Simulation summary

We ran ωB97M-V//ωB97X-D3(BJ) on gaseous CrI (name: chromium monoiodide) (remark: not checked against measurements; a ground state's spin is unsure) and found that its EA (adiabatic) is 1.28 eV. When a C atom (in C4H11HfN2; bonded to 3 H and N; one of 3 alike) of the adsorbed product of the step O-Hf(NMe2)3* → O-Hf(NMe2)(NMeCH2)* + HNMe2 (earlier: Hf(NMe2)4 binds at O-H and loses NMe2 as HNMe2) on (-111)-oriented monoclinic HfO2 after surface hydroxylation (2.3 × 10¹⁴ terminal and 2.3 × 10¹⁴ bridging OH groups/cm²) (at a coverage of 0.76/nm²) is calculated with r2SCAN ΔSCF on r2SCAN+rVV10 geometries (remark: its lab check passed, but had no case like this; the product may have lower forms), the E_B(C 1s) (adsorbate-free surface E_vac = 0, calibrated to one experimental line) is 290.56 eV.